Simulation summary

formula; symmetry; case; method; result
CeCo₂P₂; I4/mmm; neutral V(Ce) defect, 25-atom cell; DFT-PBEsol; "average DOS within approximately ±0.4 eV of the Fermi level 1.327 states/eV per atom; degree of spin polarisation around E_F 6.99 %; net magnetic moment of the simulation cell (spin only) 7.041 μ_B; largest atomic spin magnetic moment 0.651 μ_B"
Y₃AgGa₁₂; P4/mmm; neutral Ag(Y) defect (site 2 of 2), 32-atom cell; DFT (LDA); average DOS within approximately ±0.4 eV of the Fermi level 0.374 states/eV per atom